Calculated properties

We ran DFT-LDA on LiNaS4Ti2 (space group P2/m) (superlattice with 1/1 periodicity) and found that its mean density of states in a window of roughly ±0.4 eV centred on EF is 0.539 states/eV per atom.
When BCGePTi4 (space group P-6m2) (superlattice with 2/2 periodicity) is calculated with DFT-LDA (remark: doubtful: it includes the strain energy of another functional's geometry), the ΔEf is -0.85 eV/atom.
When Hf4ZrTiN2 (space group Cmmm) (2 + 2 superlattice) is calculated with DFT (r2SCAN), the volume is 17.1 A^3/atom.
When PtV4 (space group R-3m) is calculated with DFT (PBEsol), the volume is 13.3 A^3/atom.
When a sheet of CaClSTl (two monolayers stacked with a 180° twist, thallium above sulfur) is calculated with r2SCAN+rVV10 (remark: doubtful), the E_vac − E_CBM is 6.03 eV.
When Fe4TaZn (space group F-43m) is calculated with HISS, the calculated electronic band gap is 0.00 eV.
We ran MACE-MPA-0 (machine-learned potential) on HfNi4Si4Zr (space group Cmmm) (superlattice with 1/1 periodicity) and found that its bulk modulus K is 160 GPa.
We ran DFT (r2SCAN) on CaCu2O3 (space group Pmmn) and found that its ΔEf is -1.54 eV/atom.